DFT results

* Cs2WO2S2 in C2/c, #15: HSE mean W–neighbor distance (2 nearest neighbors) 1.750 angstrom